{"compound": "silicon monosulfide", "system": "neutral S vacancy (VS) in a sheet, supercell size: 48 atoms, chemical potential limit: Si-rich", "method": "r2SCAN", "formation energy [eV]": 1.34}
{"compound": "Y4ScAs5", "space_group": "I4/m", "system": "(100) surface, 9.0 Å film", "method": "HSE06", "theoretical smallest direct gap [eV]": 0.828}
{"compound": "InIr2Mg", "space_group": "Fm-3m", "system": "(110) slab, film thickness 6.7 Å", "method": "optB88-vdW", "remark": "doubtful: it includes the strain energy of another functional's geometry", "surface energy [J/m²]": 1.90}
{"compound": "N5Ta4", "space_group": "I4/m", "system": "(100) slab, film thickness 3.4 Å", "method": "PBEsol", "density of states within about 0.2 eV of the Fermi level [states/eV per atom]": 0.312}
{"compound": "CoTa", "space_group": "Cmcm", "method": "r2SCAN", "volume [Å³ per atom]": 13.9}
{"compound": "ordered Ta0.5Nb0.5N", "space_group": "P-3m1", "method": "SevenNet-l3i5 (machine-learned potential)", "bulk modulus [GPa]": 322}
{"compound": "DyNi2Si2", "space_group": "I4/mmm", "system": "(100) surface, 5.9 Å film", "method": "PBEsol", "surface energy [J/m²]": 1.93}
{"compound": "N8Nb3TiZr3", "space_group": "R-3m", "method": "r2SCAN", "lattice constant a [Å]": 6.236, "lattice constant c [Å]": 15.47}